ZnS [P63mc] (-1.2% uniaxial strain along [11-20]) was studied in hybrid DFT (HSE06), where its theoretical band gap equals 3.38 eV. Experimentally, unstrained ZnS (sphalerite, F-43m) has a band gap of 3.6 eV (at Γ).
Cu4CdSnS6 [P2/m] was studied in hybrid DFT (HSE06), where its theoretical band gap equals 0.00 eV.
Within PBEsol+DMFT, La3Mn2N3P2 [I4/mmm] is found to have a theoretical band gap of 0.00 eV.
NbIr2 [Cmcm] was studied in MS1, where its theoretical band gap equals 0.00 eV.
Within DFT (r2SCAN), Pb2Sn3HgTe6 [C2/m] (-1.6% uniaxial strain along [010]) is found to have a theoretical band gap of 0.00 eV.
Within DFT (r2SCAN), HfZr2S3Se3 [R3] is found to have a theoretical band gap of 0.94 eV.
Within HSE12, ZrTaGa4 [P6/mmm] is found to have a theoretical band gap of 0.00 eV.
Within v2-sregTM, NbRu5Ge4 [P4/mmm] is found to have a theoretical band gap of 0.00 eV.
Within HSE06+D3(BJ), C16H22Br6F2Sb2Sn [P-1] is found to have a theoretical band gap of 2.97 eV.
Within SOGGA11, MoNb2Si3Ge3 [C2] is found to have a theoretical band gap of 0.00 eV.
HfSnS3Se [Cm] (-2.4% uniaxial strain along [010]) was studied in v2-sregTM, where its theoretical band gap equals 0.00 eV.
Within DFT (r2SCAN), Mg2CdZnS4 [Cm] (at 3 GPa) is found to have a theoretical band gap of 2.80 eV.
Within hybrid DFT (HSE06), ordered InP0.5As0.5 [R-3m] is found to have a theoretical band gap of 0.90 eV.
Mg2La3YO8 [Amm2] was studied in hybrid DFT (HSE06), where its theoretical band gap equals 4.05 eV.
C6H17SbN2O5 [P-1] (on the lattice of C6H17AsN2O5) was studied in rVV10, where its theoretical band gap equals 2.29 eV.
SrAu4In2 [I4/mmm] was studied in DFT (r2SCAN), where its theoretical band gap equals 0.00 eV.
Within hybrid DFT (HSE06), ordered Ge0.3Si0.7 [Cm] (on the lattice of Sn3Si7) is found to have a theoretical band gap of 1.22 eV. Measurements on Ge0.3Si0.7 (alloy, amorphous) find an optical gap of 1.55 eV (film, hydrogenated (a-Si1-xGex:H), glow discharge).
Within HSE12, TaGe2 [Pnma] is found to have a theoretical band gap of 0.00 eV. In experiments on TaGe2 (C40, P6222), the band gap is 0 eV (a metal, no gap).
Hf2ZrSn2Se10 [P-3m1] (-2% biaxial strain in the (0001) plane) was studied in vdW-DF-cx, where its theoretical band gap equals 0.21 eV.
Within DFT (LDA), Co3Pd [P63/mmc] (no spin) is found to have a theoretical band gap of 0.00 eV.
Within r2SCANh, BiOF [R-3m] (+3% shear strain between [1-100] and [0001]) is found to have a theoretical band gap of 4.22 eV. When unstrained BiOF (P4/nmm) is measured, the band gap is 3.4 eV.
AgC2N3 [Cmcm] (+2% uniaxial strain along [001]) was studied in hybrid DFT (HSE06), where its theoretical band gap equals 4.00 eV.
SO2 [Aea2] (at 1 GPa) was studied in HSE06+D3, where its theoretical band gap equals 4.28 eV.
Within hybrid DFT (HSE06), AuCdSb [P213] is found to have a theoretical band gap of 0.00 eV.